Simulation summary

formula	case	theory	remark	theoretical band gap [eV]
rutile-structured TiO2 with 1 calcium substituted for titanium and 1 missing oxygen atom per 16 formula units	lowest arrangement found, stress-free, space group Fmm2	HSE06 on r2SCAN+rVV10 geometries	not checked against measurements; the rutile cell can't hold a distortion that may lower it	3.58
bulk t-BaTiO3 (P4mm)	cell fully optimized at zero pressure	TASK on r2SCAN+rVV10 geometries	not checked against measurements	2.62